First-principles data

compound & system & theory & remark & result \\
\hline
non-crystalline Ga-Zn oxide of metal composition Ga:Zn = 5:1 & O atom (bonded to 3 Ga; 2.85 Å from the defect) at an O vacancy (charge 0; the missing O was bonded to 3 Ga; nearest metals Ga at 1.4 Å, Ga at 1.6 Å, Ga at 2.0 Å, Ga at 2.8 Å and Zn at 3.1 Å) & LAK on r2SCAN geometries & such values missed their lab check; a learned potential made the glass & quadrupole coupling C_Q of ¹⁷O 3.46 MHz \\
amorphous oxide with a metal composition of In:Ga:Zn = 2:1:1 & O atom (bonded to 3 In and 1 Ga; 3.08 Å from the defect) at two interstitial H from a split H2 (charge 0; as one H on metal and a hydroxyl; the metals nearest to either H are In at 1.7 Å, Zn at 2.5 Å, Ga at 2.6 Å, In at 2.6 Å and Ga at 3.0 Å) & r2SCAN meta-GGA & such values missed their lab check; a learned potential made the glass; the structure isn't a minimum in HSE06; the sign means little, as η is near 1 & quadrupole coupling C_Q of ¹⁷O -1.92 MHz; field-gradient asymmetry η 0.99 \\
non-crystalline Ga-Zn oxide of metal composition Ga:Zn = 1:2 & O atom (neighbours Ga at 1.84 Å (which has 4 O), Zn at 1.96 Å (4 O), Zn at 2.02 Å (4 O), Ga at 2.12 Å (4 O); 2.95 Å from the defect) at an O vacancy holding one H (charge +1; as H on metal; the missing O was bonded to 2 Ga and 1 Zn; nearest metals Zn at 1.9 Å, Ga at 2.0 Å, Ga at 2.4 Å, Zn at 3.2 Å and Ga at 3.3 Å) & LAK on r2SCAN geometries & such values missed their lab check; a learned potential made the glass & quadrupole coupling C_Q of ¹⁷O -1.66 MHz; field-gradient asymmetry η 0.65 \\
low-density amorphous InGaZnO$_4$ (5.24 g/cm³) & O atom (bonded to 1 In, 1 Ga and 1 Zn; 3.73 Å from the defect) at interstitial H (charge +1; as a hydroxyl; nearest metals Zn at 2.5 Å, Zn at 2.6 Å, Ga at 3.3 Å, Zn at 3.4 Å and In at 3.4 Å) & r2SCAN meta-GGA & such values missed their lab check; a learned potential made the glass; includes a lasting rearrangement of the glass & quadrupole coupling C_Q of ¹⁷O 5.33 MHz; field-gradient asymmetry η 0.63 \\
amorphous oxide with a metal composition of In:Ga:Zn = 2:1:3 & O atom (bonded to 2 Ga and 1 Zn at 1.86 to 1.93 Å), defect-free, melt-quenched sample 4 & LAK on r2SCAN geometries & such values missed their lab check; a learned potential made the glass & quadrupole coupling C_Q of ¹⁷O 5.37 MHz \\
non-crystalline Ga-Zn oxide of metal composition Ga:Zn = 1:5 & O atom (bonded to 4 Zn; 3.25 Å from the defect) at an O vacancy holding one H (charge -1; as H on metal; the missing O was bonded to 4 Zn; nearest metals Zn at 1.6 Å, Zn at 1.8 Å, Zn at 2.1 Å, Zn at 2.3 Å and Zn at 3.1 Å) & LAK on r2SCAN geometries & such values missed their lab check; a learned potential made the glass; it may ionize in a larger cell; metals trap two of the electrons, and in HSE06 such forms are almost never as stable as charge +1 & quadrupole coupling C_Q of ¹⁷O 2.24 MHz \\
amorphous oxide with a metal composition of In:Ga:Zn = 1:4:1 & O atom (bonded to 1 In, 2 Ga and 1 Zn; to 2 Ga and 1 Zn without the defect; 3.25 Å from the defect) at interstitial H (charge +1; as a hydroxyl; nearest metals Ga at 2.4 Å, Zn at 2.5 Å, Ga at 3.1 Å, Ga at 3.2 Å and Ga at 3.3 Å) & HSE06 on r2SCAN geometries & such values missed their lab check; a learned potential made the glass; includes a lasting rearrangement of the glass; the sign means little, as η is near 1 & quadrupole coupling C_Q of ¹⁷O -4.39 MHz \\
non-crystalline In-Zn oxide of metal composition In:Zn = 2:1 & O atom (bonded to 3 In at 2.05 to 2.12 Å), defect-free, melt-quenched sample 3 & LAK on r2SCAN geometries & such values missed their lab check; a learned potential made the glass & quadrupole coupling C_Q of ¹⁷O 3.47 MHz \\
amorphous oxide with a metal composition of In:Ga:Zn = 3:2:1 & O atom (bonded to 2 In and 1 Ga; 3.18 Å from the defect) at an O vacancy (charge 0; the missing O was bonded to 1 In, 1 Ga and 1 Zn; nearest metals Zn at 2.1 Å, In at 2.3 Å, Ga at 2.5 Å, Ga at 2.6 Å and Zn at 3.2 Å) & LAK on r2SCAN geometries & such values missed their lab check; a learned potential made the glass & quadrupole coupling C_Q of ¹⁷O -4.01 MHz \\
amorphous In-Ga oxide (In:Ga = 1:2) & O atom (bonded to 1 In and 2 Ga at 1.84 to 2.15 Å) (the higher in coupling of 2 such), defect-free, quenched sample 7 & LAK on r2SCAN geometries & such values missed their lab check; a learned potential made the glass & quadrupole coupling C_Q of ¹⁷O 5.62 MHz \\
non-crystalline In-Ga oxide of metal composition In:Ga = 1:5 & O atom (bonded to 2 In and 2 Ga; 2.31 Å from the defect) at interstitial H (charge +1; as a hydroxyl; nearest metals Ga at 2.5 Å, In at 2.6 Å, Ga at 2.6 Å, In at 2.6 Å and Ga at 2.7 Å) & LAK on r2SCAN geometries & such values missed their lab check; a learned potential made the glass & quadrupole coupling C_Q of ¹⁷O 2.53 MHz \\
amorphous oxide with a metal composition of In:Ga:Zn = 10:1:1 & O atom (bonded to 2 In and 1 Ga; 2.85 Å from the defect) at interstitial H (charge -1; as a hydroxyl; nearest metals In at 2.7 Å, In at 2.8 Å, In at 2.8 Å, In at 3.0 Å and In at 3.0 Å) & HSE06 on r2SCAN geometries & such values missed their lab check; a learned potential made the glass; metals trap two of the electrons, and in HSE06 such forms are almost never as stable as charge +1; includes a lasting rearrangement of the glass & quadrupole coupling C_Q of ¹⁷O 5.32 MHz \\
amorphous In-Ga-Zn oxide (In:Ga:Zn = 5:1:6) & O atom (bonded to 1 In, 1 Ga and 2 Zn; to 1 In, 1 Ga and 1 Zn without the defect; 2.16 Å from the defect) at an O vacancy (charge +2; the missing O was bonded to 4 Zn; nearest metals Zn at 2.0 Å, Zn at 2.1 Å, Zn at 2.1 Å, Zn at 2.3 Å and Ga at 3.3 Å) & LAK on r2SCAN geometries & such values missed their lab check; a learned potential made the glass & quadrupole coupling C_Q of ¹⁷O 3.74 MHz \\
non-crystalline In-Ga oxide of metal composition In:Ga = 1:1 & O atom (bonded to 3 In; 3.33 Å from the defect) at an O vacancy holding two H (charge +2; as one H on metal and a hydroxyl; the missing O was bonded to 2 In and 1 Ga; nearest metals Ga at 1.8 Å, In at 2.3 Å, In at 2.9 Å, In at 3.7 Å and Ga at 3.7 Å) & HSE06 on r2SCAN geometries & such values missed their lab check; a learned potential made the glass & quadrupole coupling C_Q of ¹⁷O 6.03 MHz \\
amorphous In2O3 & O atom (bonded to 4 In; 3.43 Å from the defect) at an O vacancy with one H 3.8 Å away (charge -1; as H on metal; the missing O was bonded to 3 In; the metals nearest to the vacant site are In at 1.8 Å, In at 1.9 Å, In at 2.2 Å, In at 3.5 Å and In at 3.5 Å) & LAK on r2SCAN geometries & such values missed their lab check; a learned potential made the glass; it may ionize in a larger cell; metals trap two of the electrons, and in HSE06 such forms are almost never as stable as charge +1 & quadrupole coupling C_Q of ¹⁷O 1.88 MHz \\
amorphous In-Ga-Zn oxide (In:Ga:Zn = 2:3:1) & O atom (bonded to 3 Ga; 3.52 Å from the defect) at an O vacancy (charge +2; the missing O was bonded to 2 In and 2 Ga; nearest metals Ga at 2.2 Å, In at 2.4 Å, In at 2.5 Å, Ga at 3.0 Å and Ga at 3.3 Å) & HSE06 on r2SCAN geometries & such values missed their lab check; a learned potential made the glass & quadrupole coupling C_Q of ¹⁷O 5.84 MHz \\
amorphous In-Zn oxide (In:Zn = 1:2) & O atom (bonded to 1 In and 3 Zn; 3.10 Å from the defect) at an O vacancy holding two H (charge +2; as one H on metal and a hydroxyl; the missing O was bonded to 2 In and 1 Zn; nearest metals Zn at 1.9 Å, In at 2.0 Å, In at 2.0 Å, In at 3.2 Å and Zn at 3.9 Å) & LAK on r2SCAN geometries & such values missed their lab check; a learned potential made the glass & quadrupole coupling C_Q of ¹⁷O 2.45 MHz \\
amorphous In-Ga oxide (In:Ga = 2:1) & O atom (bonded to 2 In and 1 Ga; 2.70 Å from the defect) at an O vacancy holding two H (charge 0; as two H on metals; the missing O was bonded to 2 In and 2 Ga; nearest metals Ga at 2.0 Å, Ga at 2.0 Å, In at 2.6 Å, In at 2.6 Å and Ga at 3.5 Å) & LAK on r2SCAN geometries & such values missed their lab check; a learned potential made the glass & quadrupole coupling C_Q of ¹⁷O 4.25 MHz \\
amorphous-phase Ga$_2$O$_3$ & O atom (bonded to 4 Ga; 2.59 Å from the defect) at an O vacancy holding two H (charge +2; as one H on metal and a hydroxyl; the missing O was bonded to 3 Ga; nearest metals Ga at 1.7 Å, Ga at 2.1 Å, Ga at 2.9 Å, Ga at 3.3 Å and Ga at 3.4 Å) & r2SCAN meta-GGA & such values missed their lab check; a learned potential made the glass & quadrupole coupling C_Q of ¹⁷O 2.80 MHz; field-gradient asymmetry η 0.12 \\
non-crystalline Ga-Zn oxide of metal composition Ga:Zn = 2:1 & O atom (bonded to 3 Ga; 3.03 Å from the defect) at interstitial H (charge -1; as H on metal; nearest metals Ga at 1.6 Å, Zn at 2.5 Å, Zn at 3.0 Å, Zn at 3.1 Å and Zn at 3.2 Å) & HSE06 on r2SCAN geometries & such values missed their lab check; a learned potential made the glass; usually not the lowest form at this charge & quadrupole coupling C_Q of ¹⁷O 4.48 MHz \\
non-crystalline Ga-Zn oxide of metal composition Ga:Zn = 1:1 & O atom (bonded to 2 Ga and 1 Zn at 1.84 to 1.93 Å), defect-free, melt-quenched sample 7 & r2SCAN with semicore states & such values missed their lab check; a learned potential made the glass & quadrupole coupling C_Q of ¹⁷O 4.49 MHz \\
amorphous oxide with a metal composition of In:Ga:Zn = 1:2:1 & O atom (bonded to 2 Ga and 1 Zn at 1.87 to 1.96 Å), defect-free, melt-quenched sample 7 & r2SCAN with semicore states & such values missed their lab check; a learned potential made the glass; the sign means little, as η is near 1 & quadrupole coupling C_Q of ¹⁷O 5.18 MHz \\
non-crystalline In-Ga oxide of metal composition In:Ga = 3:1 & O atom (bonded to 4 In; 3.45 Å from the defect) at an O vacancy holding one H (charge -1; as H on metal; the missing O was bonded to 4 In; nearest metals In at 2.0 Å, In at 2.3 Å, In at 2.3 Å, In at 2.3 Å and In at 3.6 Å) & LAK on r2SCAN geometries & such values missed their lab check; a learned potential made the glass; it may ionize in a larger cell; metals trap two of the electrons, and in HSE06 such forms are almost never as stable as charge +1 & quadrupole coupling C_Q of ¹⁷O 2.57 MHz \\
non-crystalline In-Zn oxide of metal composition In:Zn = 5:1 & O atom (bonded to 4 In; 3.38 Å from the defect) (the higher in coupling of 2 such) at interstitial H (charge +1; as a hydroxyl; nearest metals Zn at 2.4 Å, In at 2.6 Å, In at 2.7 Å, In at 3.0 Å and In at 3.1 Å) & LAK on r2SCAN geometries & such values missed their lab check; a learned potential made the glass; the sign means little, as η is near 1 & quadrupole coupling C_Q of ¹⁷O 1.65 MHz \\